First-principles data

Calculations on the reaction Si-O + CH3OH → Si-OCH3 + H-O of one molecule with one Si-O bond in OSG (SiCOH) with one methyl group per Si atom (modeled as Si22C22O33H66) (single site chosen for a low-energy product: bond length 1.63 Å, Si under attack with 4 O neighbors, departing O with 2 Si neighbors and a bond angle of 128°) with r²SCAN on r²SCAN+rVV10 geometries (remark: the same calculation in r2SCAN+rVV10 missed its lab check on reaction energies; the glass is a bond-switching model) yield an energy change on reaction, starting from the free gas and the gas-free glass (negative when favoured) of -0.15 eV. Calculations on an isolated 1.07 nm thick (001) slab of TiSi2 in #63 (6-atomic-layer film with current flowing along [100] at 300 K) with RPBE on rescaled r²SCAN geometries (remark: not checked against measurements) yield a ballistic conductance per unit width for a Fermi level shift of -0.2 eV of 6.69 G₀/nm, a ballistic conductance per unit width for a Fermi level shift of -0.1 eV of 6.08 G₀/nm, a ballistic conductance per unit width for a Fermi level shift of +0.1 eV of 4.53 G₀/nm and a ballistic conductance per unit width for a Fermi level shift of +0.2 eV of 4.42 G₀/nm.